Calculated properties

Compound & System & Functional & Remark & Result \\
\hline
the gas-phase oxidative addition IrH(CO)3 + H2O → IrH2(OH)(CO)3 & - & ωB97M-V//ωB97X-D3(BJ) & this method missed its lab check on activation energies & enthalpy of activation at 298 K (singlet pathway, from separated reactants) 133.2 kJ mol⁻¹ \\
gas-phase reaction Co(MeCp)(cod) + H2 → CoH(cod) + MeCpH & cod: 1,5-cyclooctadiene & r2SCAN-D4//PBE0-D3(BJ) & not checked against measurements; a ground state's spin is unsure & heat of reaction at 298 K (ΔH, negative if exothermic) 249.0 kJ mol⁻¹ \\
non-crystalline In–Ga–Zn oxide with [In]:[Ga]:[Zn] = 10:1:1 & In atom (with a share of the trapped electrons; neighbours O at 2.08, 2.11, 2.21 and 2.42 Å; nearest metal In at 2.91 Å; 3.49 Å from the defect) at interstitial H (charge -1; as a hydroxyl; nearest metals Ga at 2.4 Å, In at 2.4 Å, Zn at 2.6 Å, In at 2.8 Å and In at 3.1 Å) & HSE06 ΔSCF on r2SCAN geometries & not checked against measurements; a learned potential made the glass; metals trap two of the electrons, and in HSE06 such forms are almost never as stable as charge +1; includes a lasting rearrangement of the glass; without the cell's charged background, about 0.2 eV higher per unit of positive charge & In 3d binding energy relative to the average for indium in the defect-free film -0.20 eV \\
non-crystalline SiO$_{2}$ having 1.4 free OH groups per nm² of surface & recoil ejection of OH from the surface, kick along the outward normal to the group OH as a whole, which has 1 O-Si bond to the surface and whose O lies 0.11 Å below the highest atom, 1.45 nm² cell at 0 K, one trajectory after a recoil of 8.042 eV & r2SCAN molecular dynamics & a learned potential made the glass & height gain of the OH after 5.78 fs 0.54 Å; height gain of the OH after 12.34 fs 1.06 Å; height gain of the OH after 20.22 fs 1.57 Å; height gain of the OH after 29.21 fs 2.00 Å; height gain of the OH after 44.21 fs 2.52 Å; height gain of the OH after 65.21 fs 3.02 Å \\